Simulation summary

We ran DFT-PBEsol on Ga-site Cd in hexagonal YGaO3 [No. 185] (1 in 6) and found that its calculated widest gap near the Fermi level is 2.717 eV and its calculated gap between filled and empty levels is 0.150 eV.

When tetragonal Rh3BSn [No. 140] is calculated with DFT-r2SCAN, the lattice constant a is 5.729 Å, the lattice constant c is 8.481 Å, the density is 10.46 g/cm³, the mean distance to the nearest neighbour is 2.198 Å and the shortest distance between two atoms is 2.078 Å.

When substitutional Bi in face-centered tetragonal In (1 in 32) is calculated with r2SCAN+SOC (remark: doubtful: it includes the strain energy of another functional's geometry), the substitution energy is 0.22 eV.

When orthorhombic Ag2TeS2Se [No. 36] is calculated with PET-OMAD-S (machine-learned potential), the formation energy is 0.03 eV/atom.

When Cd substituting for Na in Na4BeAlSi4O12Cl [I-4] (1 in 8) is calculated with TASK, the calculated widest gap near the Fermi level is 3.162 eV and the calculated gap between filled and empty levels is 2.408 eV.

We ran DFT-r2SCAN on O-site As in geikielite (MgTiO3) (1 in 24) and found that its net spin moment of the cell is 1 μB and its largest spin moment on one atom is 0.398 μB.

When hexagonal Ti4GaSn [No. 187] is calculated with DFT-HSE06, the calculated band gap is 0.00 eV.

We ran rev-vdW-DF2 on monoclinic ordered GaSe0.75S0.25 [No. 8] and found that its formation energy is -0.60 eV/atom.